Task: estimate the DFT-HSE06 result for trigonal cadmium manganese selenide (CdMnSe2) [#156].
Answer: computed band gap 2.31 eV

Task: estimate the DFT-HSE06 result for orthorhombic NaAs4O6Br [#62].
Answer: computed band gap 4.32 eV